{"compound": "AlBN₂", "system": "nanosheet", "method": "PBE+D3", "electron affinity [eV]": 2.0}
{"compound": "manganese diiodide (MnI₂)", "system": "nanosheet", "method": "PBE", "electron affinity [eV]": 4.3}
{"compound": "Sb2Te3", "system": "sheet, -0.5% biaxial strain in its plane", "method": "LDA", "electron affinity [eV]": 4.4}
{"compound": "NiAsS₃", "system": "nanosheet, in the unit cell of NiPS₃", "method": "revPBE", "remark": "doubtful", "electron affinity [eV]": 5.0}
{"compound": "Y₂OSe₂", "system": "nanosheet", "method": "PBEsol", "electron affinity [eV]": 4.7}
{"compound": "indium(II) selenide (InSe)", "system": "nanosheet, uniaxially strained in-plane by +1.6%, normal to a shortest lattice vector", "method": "PBE", "electron affinity [eV]": 4.7}
{"compound": "MnBiSbTe4", "system": "sheet", "method": "PBE", "electron affinity [eV]": 4.0}
{"compound": "Sn2SO", "system": "sheet, +2% biaxial strain in its plane", "method": "SCAN", "remark": "doubtful", "electron affinity [eV]": 3.5}
{"compound": "PbSnO₂", "system": "nanosheet, uniaxial strain of +0.75% parallel to the shortest primitive vector", "method": "LDA", "remark": "doubtful", "electron affinity [eV]": 3.1}
{"compound": "magnesia (MgO)", "system": "nanosheet", "method": "PBE", "electron affinity [eV]": 1.4}
{"compound": "ZrSeTe", "system": "nanosheet, both in-plane lattice constants changed by +3%", "method": "vdW-DF-cx", "remark": "doubtful", "electron affinity [eV]": 4.9}
{"compound": "Ge₂PBr", "system": "nanosheet, both in-plane lattice constants changed by +2%", "method": "PBE+D2", "electron affinity [eV]": 4.4}